{"compound": "NbPd6Bi", "space_group": "P4/mmm", "method": "r2SCAN", "niobium 4d density of states at the Fermi energy per eV per niobium atom": 1.22, "palladium 4d density of states at the Fermi energy per eV per palladium atom": 0.37, "bismuth 6s density of states at the Fermi energy per eV per bismuth atom": 0.050, "bismuth 6p density of states at the Fermi energy per eV per bismuth atom": 1.22}
{"compound": "Mg2TaNb2O8", "space_group": "P-1", "method": "r2SCAN", "mean net atomic charge of Mg from Bader analysis [e]": 1.75, "mean net atomic charge of Ta from Bader analysis [e]": 2.88, "mean net atomic charge of Nb from Bader analysis [e]": 2.29, "mean net atomic charge of O from Bader analysis [e]": -1.37}
{"compound": "La2Ni3RuSn4", "space_group": "P-4m2", "method": "r2SCAN", "C11 [GPa]": 167, "C12 [GPa]": 60.5, "C13 [GPa]": 91.1, "C33 [GPa]": 144, "C44 [GPa]": 47.0, "C66 [GPa]": 48.3}
{"compound": "Ca2LaRhPt2Pb3", "space_group": "Amm2", "method": "r2SCAN", "imaginary part of the dielectric constant due to interband transitions at 3 eV": 14, "imaginary part of the dielectric constant due to interband transitions at 5 eV": 8.1}
{"compound": "Y5HfN6", "space_group": "C2/m", "method": "r2SCAN", "ρλ product along the least favorable axis [×10⁻¹⁶ Ω m²]": 29.5}
{"compound": "Y2CrAuC", "space_group": "P4/mmm", "method": "r2SCAN", "ρλ product along the least favorable axis [×10⁻¹⁶ Ω m²]": 26.6, "spin polarization of the current [%]": 19}
{"compound": "Ca2LaCu4Si4", "space_group": "Immm", "method": "r2SCAN", "first-neighbor distance r(Cu–Si) [Å]": 2.32, "first-neighbor distance r(Ca–Cu) [Å]": 3.10, "first-neighbor distance r(La–Cu) [Å]": 3.14}
{"compound": "Ti4NbC4", "space_group": "I4/m", "method": "r2SCAN", "reflectivity at 450 nm [%]": 44, "reflectivity at 550 nm [%]": 46, "reflectivity at 633 nm [%]": 56, "reflectivity at 650 nm [%]": 55}